r2SCAN, on the structure from r2SCANh run on monoclinic indium gallium telluride (InGa2Te3) (space group C2/m, monoclinic) finished: high-frequency dielectric constant calculated with r2SCAN = 7.84
r2SCAN, on the structure from r2SCAN run on Sr4Ti5Si4O22 (space group C2/m) finished: high-frequency dielectric constant calculated with r2SCAN = 3.99
r2SCAN, on the structure from r2SCANh run on orthorhombic SbAsSe3 (space group Pnma, orthorhombic) finished: high-frequency dielectric constant calculated with r2SCAN = 14.72
r2SCAN, on the structure from r2SCAN run on triclinic Li2W2O7 (lithium ditungstate) (space group P-1, triclinic) finished: high-frequency dielectric constant calculated with r2SCAN = 3.48
r2SCAN, on the structure from HSE06 run on tetragonal Al2ZnGeN4 (space group I-42m, tetragonal) finished: high-frequency dielectric constant calculated with r2SCAN = 4.85
r2SCAN, on the structure from r2SCAN run on orthorhombic BaTi2O5 (BT2) (space group Pnma, orthorhombic) finished: high-frequency dielectric constant calculated with r2SCAN = 4.37
r2SCAN, on the structure from r2SCAN+rVV10 run on Sn3WO6 (space group C2/c) finished: high-frequency dielectric constant calculated with r2SCAN = 5.68